Simulation summary

According to HISS, S substituting for C close to the interface between SiO₂ and 4H-SiC(112̄0) (interface 1, depth 2.2 Å on the 4H-SiC side) (remark: one site in one model; one charge is only metastable; the same calculation in HSE06 missed its lab check) has a (0/-1) charge transition level above the VBM of 4H-SiC of 4.03 eV.
At the DD-r²SCAN level, O replacing N paired with Si replacing B (ON–SiB) in zinc-blende boron nitride (ground-state structure at each charge state q) (remark: the pair may not be bound; not checked against measurements) shows a V_rel (q = +2, EF = VBM) of 7.6 Å3, an Ω_rel for q = +2 with EF at the conduction-band minimum of 8.8 Å3, a biaxial strain coefficient of the formation energy ((001) plane, tensile strain positive) in charge state +2, Fermi energy at the valence-band maximum of -306 meV/%, a lowest slope of formation energy vs. tensile strain among defect orientations, uniaxial stress along [110], charge +2, Fermi level at the valence band maximum of -169 meV/% and a maximum strain derivative of the defect formation energy over orientations, uniaxial tension along [110], charge state +2, Fermi level at the VBM of -140 meV/%.
According to r2SCAN, an In atom (neighbours O at 2.08, 2.10, 2.16 and 2.17 Å; H at 1.89 Å; nearest metal Ga at 3.22 Å; 1.89 Å from the defect) at two interstitial H from a split H2 (charge 0; as one H on metal and a hydroxyl; the metals nearest to either H are In at 1.9 Å, In at 2.0 Å, In at 2.5 Å, In at 2.6 Å and In at 2.7 Å) in amorphous indium gallium zinc oxide with an atomic ratio of In:Ga:Zn = 10:1:1 (remark: not checked against measurements; a learned potential made the glass; with the core hole its sign may differ) has an initial-state chemical shift of the In 1s binding energy from its mean in the defect-free film of 0.32 eV and an initial-state contribution to the In 1s binding energy shift, referenced to the same atom with no defect present of -0.01 eV.
According to r²SCAN molecular dynamics, the recoil ejection of Ge from the surface of (111) face of germanium with one hydrogen atom bonded to each outermost atom (surface-normal outward recoil, Ge with 4 Ge-Ge bonds to the surface, 2.34 Å below the topmost atom, lateral cell 1.25 nm², 0 K) (remark: this method missed its lab check on differences between elements' cohesive energies) has a threshold energy for recoil ejection of 10.8 eV and a threshold recoil energy normalized to the frozen-atom removal energy of 1.40.
According to HSE06 ΔSCF on r²SCAN+rVV10 geometries, an N atom (in H3N2; bonded to 2 H and N, and to Zn of the surface; donating an H bond to O) of the adsorbed product of the step OH* + N2H4 → NHNH2* + H2O on hydroxylated wurtzite ZnO(0001), with 5.6 bridging OH per nm² (coverage 0.92 per nm²) (remark: not checked against measurements; the slab has an unscreened polarization field; the product may have lower forms) has a N 1s core-level shift with respect to N bound to 2 H and another N in gaseous N₂H₄ of -2.57 eV.
According to r2SCAN, V_Si near the SiO₂/Si₀.₅Ge₀.₅(001) interface (Si₀.₅Ge₀.₅ strain-relaxed) (8.9 Å from interface 2 on the Si₀.₅Ge₀.₅ side, at a site with 2 Ge and 2 Si nearest neighbours) (remark: one site in one model; one charge is only metastable; the same calculation in HSE06 missed its lab check) has an energy of the +1/0 transition level relative to the valence-band edge of Si₀.₅Ge₀.₅ of -0.21 eV.
According to LAK on r²SCAN geometries, MgZnO₂ (Pmc21) with Si replacing 6.25% of the Zn atoms, i.e. 1.3×10²¹ Si atoms per cm³ (non-SOC calculation, ordered alloy host at its undoped r2SCAN lattice constants, periodic neutral impurity array) (remark: not checked against measurements) has a carrier group velocity at the Fermi surface divided by that of the pristine host band, corrected for the array's zone folding of 0.98, an unfolded spectral weight at the Fermi level of 94 %, a Si contribution to the band at the Fermi level of 0.9 % and a replaced-atom character of the undoped band at the Fermi surface of 1.9 %.
At the rev-vdW-DF2 level, an ordered monolayer of the amine C10H6F17N (R-NH2 → RNH2*, R = 1H,1H,2H,2H-perfluorodecyl) on bare tetragonal SrTiO3(001), TiO2-ended (1.65 × 10¹⁴ molecules/cm², 1 per cell) shows a number of gauche defects in the chains of 1 per cell, an average number of bonds to the surface of 1 per molecule and a N(molecule)–Ti(surface) bond length of 2.24 Å.
At the B3LYP-D4/C-PCM level, the first transition state in the aqueous cleavage of the Zr-O bond of Zr(OSiH3)2(OH)-OSiH3 (a cluster model of a silicate of Zr) by HCl (3 further explicit waters, etchant at 1 mol/L, its parts already together, a path on which the metal first binds the new group; at this point: Zr-Cl forms) shows a Zr–O_LG distance (LG: leaving group) of 2.010 Å, an abs(ν_imag) of 192 1/cm, an interatomic distance r(Zr-Cl) for the developing bond of 3.201 Å and an entering group–reaction centre–leaving group angle of 77 °.
At the HSE06 level, an O interstitial defect near the Al₂O₃–Al₀.₂₅Ga₀.₇₅N(0001) interface (0.9 Å into the amorphous Al2O3 from interface 1, the Ga face, (0001), of Al0.25Ga0.75N against Al2O3, bonded to 3 Al at charge +1, bonded to 3 Al at charge -2) (remark: one site in one model; a metastable level; this method missed its lab check) shows an energy of the -1/-2 transition level relative to the valence-band edge of Al₀.₂₅Ga₀.₇₅N of 1.47 eV, a (-1/-2) charge transition level below the CBM of Al₀.₂₅Ga₀.₇₅N of 2.24 eV, an E(-1/-2) − EV, with EV of amorphous Al₂O₃ of 1.77 eV and a trap level (-1/-2) below EC of a-Al₂O₃ of 3.67 eV.
According to HSE06, Cd replacing Ga (CdGa) in wurtzite gallium(III) nitride (charge 0, spin 1/2, about Cs symmetry, nucleus: Ga with 4 N at 1.91 to 1.95 Å, 4.77 Å from the atom with the most spin, mean of 2 alike) (remark: the isotropic part lacks core polarization) has a ⁶⁹Ga A-tensor eigenvalue of least magnitude of -11.2 MHz, an intermediate-magnitude principal value of the ⁶⁹Ga hyperfine tensor of -13.6 MHz and a ⁶⁹Ga principal hyperfine coupling constant (largest in magnitude) of -14.0 MHz.
At the r²SCAN+rVV10 on rev-vdW-DF2 geometries level, an ordered monolayer of the thiol C6H6S (R-SH → RS* + ½ H2, R = phenyl) on bare Ni(111) (4.81 molecules per nm², 2 per cell) (remark: not checked against measurements; uncertain by about 0.2 μB) shows an adsorbate-induced shift in the spin moment of the FM slab of -0.6 μB per molecule.
At the ωB97M-V with measured sublimation enthalpies level, the reaction Co(acac)2(g) + CH3CH(CH3)OH(g) → Co(s) + CH3C(CH3)O(g) + 4 C2H4(g) + 2 CO2(g) (acac: acetylacetonate) (remark: this method missed its lab check) shows a ΔrH(298 K) of 2.57 eV.
According to PBEsol ΔSCF on HSE06 geometries, an O atom (bonded to 1 H at 0.98 Å and 2 Al at 1.85 to 1.89 Å; bonded to the added H; 5.1 Å into the amorphous Al2O3 from the interface at the N face (000-1) of GaN) at interstitial H (charge +1; 5.3 Å into the amorphous Al2O3 from the interface at the N face (000-1) of GaN) in a stack of Al2O3 on GaN(0001) (remark: atoms' shifts narrowly missed their lab check; one small model of the interface; the glass has partly ordered; includes a wider rearrangement of the stack) has an O 1s core-level shift with respect to the mean binding energy in the interior of a-Al₂O₃ without the defect of 1.39 eV, an initial-state contribution to the O 1s core-level shift relative to the mean line position inside defect-free amorphous Al₂O₃ of 1.23 eV and a total minus initial-state O 1s BE shift, both measured from the mean line inside the amorphous Al₂O₃ with the defect absent of 0.16 eV.
According to PBEsol on rescaled r²SCAN geometries, a free-standing (101) nanofilm (thickness 0.83 nm) of iridium monosilicide (Pnma) (atomic layers: 12, termination: Ir on Si (both faces), unrelaxed first interlayer spacing: 0.21 Å, temperature: 300 K, current direction: [010]) (remark: not checked against measurements; functionals differ widely on its moments) has a Sharvin conductance per unit width with EF shifted by -0.2 eV of 6.26 G₀/nm, a Sharvin conductance per unit width with EF shifted by -0.1 eV of 7.35 G₀/nm, a Sharvin conductance per unit width with EF shifted by +0.1 eV of 8.10 G₀/nm and a Sharvin conductance per unit width with EF shifted by +0.2 eV of 8.34 G₀/nm.
According to r2SCAN, N replacing O paired with Zr replacing Sc (NO–ZrSc) in C-type scandia (q = -2, 6-fold coordinated Sc site, host Sc–O bond lengths 2.08–2.16 Å) (remark: such values missed their lab check, which had only other elements) has a Sc 2p EB(defective) − EB(pristine) in the initial-state picture for an atom 2.4 Å from the defect centre of -0.82 eV, a Sc 2p EB(defective) − EB(pristine) in the initial-state picture for an atom 2.5 Å from the defect centre of -0.84 eV, a Sc 2p EB(defective) − EB(pristine) in the initial-state picture for an atom 2.6 Å from the defect centre of -0.71 eV, a Sc 2p EB(defective) − EB(pristine) in the initial-state picture for an atom 3.5 Å from the defect centre of -0.55 eV, a ΔEB(Sc 2p) relative to the perfect crystal (initial state, mean of 2 atoms 3.6 Å from the defect centre) of -1.02 eV and a Sc 2p EB(defective) − EB(pristine) in the initial-state picture for an atom 4.0 Å from the defect centre of -0.63 eV.
According to HSE06, Ga replacing Al paired with a N vacancy (GaAl–VN) in wurtzite aluminum nitride (spin-polarized, total moment 1 μB at charge state 0 and 0 μB at charge state -1, not the lowest-energy structure but a metastable one at charge state 0) (remark: such barriers missed their lab check, and real ones can be far lower) has a classical electron-capture energy barrier from the crossing of the configuration-coordinate curves, initial charge 0 of 0.05 eV and a Marcus barrier for electron capture in charge state 0 of 0.04 eV.
According to r2SCAN, Au on Si's site in 3C-SiC (F-43m) (net spin 2 μB at charge -1 and 1 μB at charge -2) (remark: the spin is unsure; one charge would lose its carrier to a band; such values missed their lab check) has a structural relaxation energy of the q = -1 state from the atomic positions of the q = -2 state of 0.22 eV, a S (q = -1, from the q = -2 geometry) of 4.2, an effective vibrational quantum ħΩ at charge -1 along the generalized coordinate Q between charge states -1 and -2 of 39 meV, a structural relaxation energy of the q = -2 state from the atomic positions of the q = -1 state of 0.21 eV, a S (q = -2, from the q = -1 geometry) of 4.0 and an effective vibrational quantum ħΩ at charge -2 along the generalized coordinate Q between charge states -1 and -2 of 40 meV.
At the rev-vdW-DF2 level, the band of the O-H stretch of OH bonded to In and Zr (mixed with the O-H stretch of OH bonded to Ga; one mode per cell) at the reacting site after the step O-ZrCl3* + H2O → O-ZrCl2(OH)* + HCl (earlier: ZrCl4 binds at O-H and loses Cl as HCl) on amorphous InGaZnO₄ slab bearing 6.9 OH per square nanometer of surface (1.2 nm² supercell) (remark: such values missed their lab check in r2SCAN+rVV10; one small patch, and a learned potential made the glass; other bonds also changed, which the equation doesn't show; the product may have lower forms) shows a harmonic vibrational frequency of 3683 1/cm.
At the r²SCAN+rVV10 level, a short-circuited Mo(110)/wurtzite Al₀.₆₇Sc₀.₃₃N(0001)/Mo(110) capacitor (8 cation planes thick, ordered alloy with zigzag chains of the rarer cation, bcc Mo strained to fit the film, abrupt single-domain model, with 1/3 N added for each outermost cation at its top interface, polarized toward the top interface, at the interface that the polarization points toward) (remark: not checked against measurements) shows a surface density of contacts between the film's N and the electrode's Mo of 10.9 per nm², a min. contact length (film N to electrode Mo) of 1.99 Å, an avg. contact length, film N to electrode Mo of 2.07 Å, a surface density of contacts between the film's Sc and the electrode's Mo of 13.3 per nm², a min. contact length (film Sc to electrode Mo) of 2.97 Å and an avg. contact length, film Sc to electrode Mo of 3.52 Å.
At the HSE06 on r²SCAN geometries level, an O atom (bonded to 3 In and 1 Zn; to 2 In and 1 Zn without the defect; 3.82 Å from the defect) at an O vacancy (charge 0; the missing O was bonded to 1 In and 3 Zn; nearest metals In at 1.9 Å, Zn at 2.0 Å, Zn at 2.3 Å, Zn at 2.4 Å and In at 2.9 Å) in amorphous In-Zn oxide (In:Zn = 1:1) (remark: such values missed their lab check; a learned potential made the glass; it may ionize in a larger cell) shows a ¹⁷O quadrupolar coupling constant C_Q of 3.21 MHz.
According to r2SCAN, Be replacing Al (BeAl) in intermetallic ScAl (Pm3̄m) (remark: not checked against measurements) has a defect formation energy of dissolved Be, chemical potentials fixed by bulk Be and bulk Al of 0.75 eV.
According to RPBE-D3//r²SCAN+rVV10, SiH₂I₂/hydroxylated bixbyite In₂O₃(111), bridging OH density 3.4 nm⁻² (molecular adsorption, coverage 0.56 nm⁻²) (remark: not checked against measurements; at best metastable, as a reacted form is lower in r2SCAN+rVV10) has an adsorption energy (negative if bound) of -0.98 eV.
At the r2SCAN level, Ta substituting for Zr in amorphous Zr₄₁Si₁₁N₄₈ (averaged over sites) (remark: a learned potential made the glass) shows a q_Bader(Ta) of 2.20 e, a VB(Ta) of 12.2 Å3, a μ(Ta) of 0 μB and a minimum interatomic distance to Ta of 1.98 Å.